First-principles data

| Crystal | Space group | Case | Functional | Remark | Near-Fermi-level density of states (DOS, window half-width ≈ 0.2 eV) [states/eV per atom] | Average v_F [10⁵ m/s] |
|---|---|---|---|---|---|---|
| Mg2CdPb | Pmm2 | -3% biaxial strain in the (100) plane, other dimensions held | DFT (PBE) | doubtful: the k-mesh, or the interpolation on it, may be too coarse | 0.354 | 9.713 |